Simulation summary

Task: estimate the r²SCAN result for tetragonal AgHg$_2$GaS$_4$ (space group I$\bar{4}$2m).
Answer: heat of formation -0.4 eV/atom

Task: estimate the r²SCAN result for ScHf3Os4 (space group Im-3m).
Answer: mass density 16.49 g/cc, signed distance to the hull of all other phases (positive above) -2 meV atom⁻¹, cohesive energy 7.67 eV/atom and D(E$_F$) 0.24 per eV per atom